Calculated properties

HSE06 predicts that Al10MgCa4C10 [No. 160] has a calculated VBM–CBM gap of 1.0 eV. HSE06 predicts that AlBe2PN4 [No. 7] has a calculated VBM–CBM gap of 6.6 eV. HSE06 gives GaPON2 [No. 12] a calculated VBM–CBM gap of 3.4 eV. HSE06 predicts that SrCdInSbO6 [R3] has a calculated VBM–CBM gap of 3.3 eV.